DFT results

SiH2Cl* → SiH2* + Cl* on Ru(0001)
functional: harmonic transition-state theory on r²SCAN+rVV10//rev-vdW-DF2
remark: the same calculation in rev-vdW-DF2 missed its lab check on barriers
log10 of the forward rate constant in s⁻¹ at 200 °C: 8.9
log10 of the forward rate constant in s⁻¹ at 300 °C: 9.5
log10 of the forward rate constant in s⁻¹ at 400 °C: 10.0
log10 of the reverse rate coefficient in s⁻¹ per surface site at 300 °C, for unit coverages of the reacting species: 5.1

elementary step NH3* + Cl* ⟶ NH2* + HCl* on Cl-precovered Rh(111) at 6.0 Cl per nm², A = 1.01 nm²
functional: harmonic transition-state theory on r²SCAN+rVV10//rev-vdW-DF2
remark: the same calculation in rev-vdW-DF2 missed its lab check on clean surfaces' barriers; the slab's lower magnetic state isn't used
log10 of the forward rate constant in s⁻¹ at 200 °C, per site at unit coverages: -8.4
log10 of the forward rate constant in s⁻¹ at 300 °C, per site at unit coverages: -4.8
log10 of the forward rate constant in s⁻¹ at 400 °C, per site at unit coverages: -2.2
log10 of the reverse rate coefficient in s⁻¹ per surface site at 300 °C, for unit coverages of the reacting species: 7.3

SiBr* → Br* + Si* on Mo(321)
functional: harmonic transition-state theory on optB88-vdW//rev-vdW-DF2
remark: the same calculation in rev-vdW-DF2 missed its lab check on barriers; the saddle is mainly another motion than the bond's breaking
log10 of the forward rate constant in s⁻¹ at 200 °C: 10.2
log10 of the forward rate constant in s⁻¹ at 300 °C: 10.6
log10 of the forward rate constant in s⁻¹ at 400 °C: 10.8
log10 of the reverse rate coefficient in s⁻¹ per surface site at 300 °C, for unit coverages of the reacting species: -7.9

CH2CHCCH2* → CH2CHCCH* + H* on Ir(211)
functional: harmonic transition-state theory on RPBE//rev-vdW-DF2
log10 of the forward rate constant in s⁻¹ at 200 °C: 5.7
log10 of the forward rate constant in s⁻¹ at 300 °C: 7.0
log10 of the forward rate constant in s⁻¹ at 400 °C: 7.9
log10 of the reverse rate coefficient in s⁻¹ per surface site at 300 °C, for unit coverages of the reacting species: 4.2